First-principles data

Mg5Pt20Zn13Sn2 (P1), far pair / HSE06 (remark: doubtful: it includes the strain energy of another functional's geometry) / interaction energy of the pair (negative for attraction): 0.158 eV
MoTa7Si4 (C2), intermediate pair / HSE06 (remark: doubtful: it includes the strain energy of another functional's geometry) / interaction energy of the pair (negative for attraction): -0.086 eV
Sn4AuAg11 (Pm), closely spaced dopants / HSE06 (remark: doubtful: it includes the strain energy of another functional's geometry) / interaction energy of the pair (negative for attraction): 0.040 eV
BiPt8PdSc2 (Cm), closely spaced dopants / r²SCAN+SOC (remark: doubtful: it includes the strain energy of another functional's geometry) / interaction energy of the pair (negative for attraction): -0.305 eV
SnBGe10 (P1), closely spaced dopants / LDA (remark: doubtful: it includes the strain energy of another functional's geometry) / interaction energy of the pair (negative for attraction): 0.200 eV
GaAl7Pd8 (Cmmm), intermediate pair / HSEsol (remark: doubtful: it includes the strain energy of another functional's geometry) / interaction energy of the pair (negative for attraction): 0.002 eV
Bi2LaBa7Se4 (P1), intermediate pair / HISS (remark: doubtful: it includes the strain energy of another functional's geometry) / interaction energy of the pair (negative for attraction): -0.113 eV
Ag5ScO9 (P1), intermediate pair / PBEsol / interaction energy of the pair (negative for attraction): -0.066 eV
Pb7Na2Cs6Sb (Cm), intermediate pair / PET-OMAD-S (machine-learned potential) (remark: doubtful: it relaxed to a cell whose proportions differ from the given one's by over 8%) / interaction energy of the pair (negative for attraction): 0.069 eV
Ni11AsSi4 (P4/mmm), middle pair / GFN1-xTB (tight binding) / interaction energy of the pair (negative for attraction): -0.040 eV
Mo6S7Br (R-3), far configuration / LDA (remark: doubtful: it includes the strain energy of another functional's geometry) / interaction energy of the pair (negative for attraction): -0.020 eV
Ni2Ba6SiO7 (P1), intermediate pair / r²SCAN0 (remark: doubtful: it includes the strain energy of another functional's geometry) / interaction energy of the pair (negative for attraction): -2.901 eV